crystal	symmetry	case	theory	remark	quadrupole coupling eQVzz/h of ²⁷Al [MHz]	net spin on the atom (in its Voronoi cell) [electrons]
α-Al2O3	R-3c	V_Al center, charge 0, spin 3/2, about C3 symmetry, nucleus: Al with 6 O at 1.76 to 2.08 Å, 1.94 Å from the atom with the most spin, mean of 3 alike	r2SCAN on HSE06 geometries	the ground state is unsure	-5.03	-0.007
wurtzite AlN	P63mc	interstitial N, charge 0, spin 1/2, about Cs symmetry, nucleus: Al with 4 N at 1.87 to 1.90 Å, 4.44 Å from the atom with the most spin, mean of 2 alike	DD-PBE0 on HSE06 geometries	-	2.38	0.002